Simulation summary

Within r²SCAN+rVV10, neutral O at an interstitial site in Fe1 Ni3 (space group Cm) (32-atom supercell) is found to have a D(E) averaged from about 0.4 eV below to about 0.4 eV above EF of 0.853 states/eV per atom, a spin polarization ratio near the Fermi energy of -66.35 %, a total spin moment ms of the cell of 40.89 μ_B and a highest spin magnetic moment among all atomic sites of 3.072 μ_B.

Within r²SCAN+D3(BJ), the (001) face of cristobalite-type GeO2 (space group P4_12_12) (5.4 Å thin film) (remark: doubtful: it includes the strain energy of another functional's geometry) is found to have a surface formation energy of 1.81 J m⁻².

An In-on-Al substitution (7-fold site) in Al7 La3 Mg2 (space group R-3m) (substitution level 1/28) was studied in LDA (remark: doubtful: it includes the strain energy of another functional's geometry), where its energy of substitution equals -0.05 eV.

Ni1 Pd1 Se2 (space group Pnnm) was studied in vdW-DF3-opt1, where its D(E) averaged from about 0.4 eV below to about 0.4 eV above EF equals 0.643 states/eV per atom.

A P-on-Se substitution (next to 2 Ag, 3 Ca and 1 Y) in Ag1 Ca2 Se4 Y1 (space group P2/m) (substitution level 1/16) was studied in HSE06, where its calculated width of the largest electronic gap close to EF equals 0.906 eV, its calculated electronic gap between occupied and empty levels equals 0.124 eV, its total spin moment ms of the cell equals 1 μ_B and its highest spin magnetic moment among all atomic sites equals 0.314 μ_B.

Within PBEsol, a neutral I-on-Ge antisite in CsGeBrI2 (space group P1) (30-atom cell, from the pure elements) (remark: doubtful) is found to have an energy of formation of 1.19 eV.

Ag1 Au1 Nb10 (space group C2/m) was studied in PBEsol, where its D(E) averaged from about 0.4 eV below to about 0.4 eV above EF equals 0.926 states/eV per atom and its mixing enthalpy with respect to Cmmm Nb5Ag and Cmmm Nb5Au equals -2.359 meV/atom.

The (001) surface of Ni2PtF8 (space group C2/m) (8.3 Å film) was studied in r2SCAN (remark: not the ground state), where its total magnetic moment per atom equals 0.36 μB/atom.

Within mBEEF, the (11-20) surface of MgPbSe2 (space group R3m) (10.0 Å film) is found to have an ionisation energy of 5.18 eV.

A neutral vacancy on the Sc sublattice in S3 Sc2 Zr1 (space group P6_3/mmc) (36-atom cell, μi = μi(pure element)) was studied in OFR2 (remark: doubtful: it includes the strain energy of another functional's geometry), where its energy of formation equals 0.82 eV.

Al11 Hf5 (space group P4mm) was studied in vdW-DF3-opt1, where its D(E) averaged from about 0.4 eV below to about 0.4 eV above EF equals 0.382 states/eV per atom.

The (100) face of Ge2 La2 O1 Y2 (space group I4/mmm) (9.1 Å thin film) was studied in r²SCAN+D3(BJ)-ATM, where its WF equals 3.00 eV.

A Re-on-Ga substitution in corundum-type Ga2O3 (substitution level 1/16) was studied in r²SCAN+D3(BJ) (remark: doubtful: differences from other cells or methods may come from unequal k-meshes, smearings or other settings), where its highest spin magnetic moment among all atomic sites equals 1.272 μ_B.

The (010) face of Ca2 Ge1 Rh1 Sn1 (space group C2/m) (8.8 Å thin film) was studied in HSE06 (remark: doubtful: it includes the strain energy of another functional's geometry), where its surface formation energy equals 1.01 J m⁻².

Within HSE06+D3(BJ), a neutral vacancy on the Al sublattice in Al1 Ga3 Se4 (space group P6_3mc) (48-atom supercell) is found to have a calculated width of the largest electronic gap close to EF of 1.427 eV and a calculated electronic gap between occupied and empty levels of 0.000 eV.

La3 Rh2 (space group R-3) was studied in N12-SX, where its D(E) averaged from about 0.4 eV below to about 0.4 eV above EF equals 0.620 states/eV per atom.

Within HSEsol, Hg2 Se1 Te3 Zn2 (space group P3m1) (remark: doubtful: the gap is so narrow that the bands may be inverted) is found to have a mh* (harmonic average over directions) of 0.111 m₀.

A Bi-on-W substitution (next to 6 Se) in S1 Se3 Ta1 W1 (space group P3m1) (substitution level 1/6) was studied in HSE06+D3(BJ), where its energy of substitution equals 4.75 eV.

Within PET-OMAD-S (machine-learned potential), Mg3Sc3CuGe2 (space group P-62m) is found to have an isotropic shear modulus μ (Hill approximation) of 52.05 GPa, a VRH-averaged elastic modulus E of 126.2 GPa, an elastic stiffness coefficient c11 of 132.6 GPa, an elastic stiffness coefficient c12 of 32.30 GPa, an elastic stiffness coefficient c13 of 52.56 GPa and an elastic stiffness coefficient c33 of 119.1 GPa.

A Hf-on-Y substitution in O1 Sc6 Y2 (space group Fm-3m) (substitution level 1/8) was studied in r²SCAN+D3(BJ), where its D(E) averaged from about 0.4 eV below to about 0.4 eV above EF equals 1.386 states/eV per atom.

The (11-20) surface of Co3AgCu3 (space group R3m) (3.8 Å film) was studied in PBEsol, where its D(E) averaged from about 0.2 eV below to about 0.2 eV above EF equals 0.773 states/eV per atom and its highest spin magnetic moment among all atomic sites equals 1.917 μ_B.

A neutral Rh-on-Zn antisite in Rh1 Sc1 Zn4 (space group F-43m) (24-atom cell, μi = μi(pure element)) was studied in LDA, where its energy of formation equals 0.85 eV.

Within WC, the (11-20) face of Al1 As1 In1 Sb1 (space group P3m1) (6.5 Å thin film) is found to have an E_vac − E_CBM of 4.29 eV.

A Sr-on-La substitution (13-fold site) in Co1 La6 Te2 (space group P31m) (substitution level 1/18) was studied in PBEsol, where its energy of substitution equals 0.47 eV.